DFT results

Formula & Symmetry & Theory & Remark & Energy of mixing from YPd2Bi and AgPd2Bi in the P4/mmm structure [meV/atom] \\
\hline
tetragonal Y$_{3}$AgPd$_{8}$Bi$_{4}$ & I4/mmm, tetragonal & MS0 & doubtful: it includes the strain energy of another functional's geometry & 8.759 \\